Computed values

| Formula | Space group | Functional | Result |
|---|---|---|---|
| NaCe5Te8 | I-4 | r2SCAN+rVV10 | distance to the next valence band of its spin 0.00 eV; distance to the valence top of the other spin 0.03 eV |
| V2O3F3 | Cm | r2SCAN+U+rVV10 | energy above hull 77 meV/atom; density 3.73 g/cm³ |
| Ba₃SrCo₄O₁₂ | Pm | HSE06 | calculated band gap 2.82 eV |
| NbRhGa | P-6m2 | r²SCAN | nearest neighbours (Rh–Ga) 2.50 Å; nearest neighbours (Nb–Nb) 2.83 Å |